When the aqueous reaction HF + Zr(OH)3(OSiF3) → SiF4 + Zr(OH)4 (undissociated molecules at 1 mol/L in pure water, no explicit solvent) is calculated with ωB97M-V/SMD//B3LYP-D4 (remark: checked against only a few measurements; the continuum hydrates HF too weakly), the reaction free energy at 25 °C is 14.1 kJ/mol and the ΔE_elec of reaction is 28.3 kJ/mol.

We ran rev-vdW-DF2 on the reaction Ru(cymene)(chd)* → Ru(cymene)* + chd* on Ru(10-15) precovered with 5.9 NH per nm² (1.69 nm² cell, chd: 1,3-cyclohexadiene, cymene: p-cymene) (remark: the layer rearranges into a higher form than its reference, and a lower one may exist; the search may have missed a lower arrangement of the layer) and found that its r(Ru···C) of the scissile bond in the transition structure is 2.48 angstrom, its rigid-slab imaginary frequency at the first-order saddle point, given as a positive number is 55 1/cm, its q_Bader(ads) at the TS is -0.69 e and its ZPE difference between transition state and initial state is 0.05 eV.